DFT results

Formula & System & Functional & Remark & Result \\
\hline
thermal ALD, film: NiAl, starting surface: NiAl(110), mixed Al/Ni termination, pulse sequence: Ni(PF$_{3}$)$_{4}$, AlH(CH$_{3}$)$_{2}$ & doses: 10 Pa for 2 s then 100 Pa for 10 s, with 5 s purges & a mean-field microkinetic model on RPBE//rev-vdW-DF2 (worse than guessing on published processes) & this model missed its lab check; saturation is unsure, as dense layers rebuild the surface; the cycles deposit an excess of the co-reactant's metal, with solid C favoured; the co-reactant alone keeps depositing its own metal & net Al atom uptake per ALD cycle at 400 °C 5.1 atoms/nm²; net Ni atom uptake per ALD cycle at 400 °C 0.00 atoms/nm² \\
thermal ALD of CoAl on Al/Co-terminated CoAl(110) from Co2(CO)8, then AlI3, then H2 & doses: 10 Pa for 2 s then 100 Pa for 10 s then 100 Pa for 10 s, with 5 s purges & a mean-field microkinetic model on optB88-vdW//rev-vdW-DF2 (worse than guessing on published processes) & this model missed its lab check; growth from the precursor alone may be false; the model has no sink for the precursor's carbon, so any that stays limits growth; unlimited, CVD-like growth from an endless supply of gas, off the film's composition, with solid C favoured & net Al atom uptake per ALD cycle at 100 °C 0.00 atoms/nm²; net Co atom uptake per ALD cycle at 100 °C 16 atoms/nm²; net Al atom uptake per ALD cycle at 200 °C 0.094 atoms/nm²; net Co atom uptake per ALD cycle at 200 °C 13000 atoms/nm²; net Al atom uptake per ALD cycle at 300 °C 0.25 atoms/nm²; net Co atom uptake per ALD cycle at 300 °C 170000 atoms/nm² \\